{"compound": "[La(SO4)2(H2O)7]⁻(aq)", "system": "capped square antiprismatic, singlet, ligand bound by 2 sulfuryl O; ligand, in any protonation state: sulfate", "method": "ωB97M-V/SMD//B3LYP-D4 with no outer waters", "lowest Wiberg bond order from La to the ligand's sulfuryl O": 0.34, "highest Wiberg bond order from La to the ligand's sulfuryl O": 0.37, "smallest WBI between La and a coordinated water molecule": 0.23, "maximum La–OH₂ Wiberg bond index": 0.25}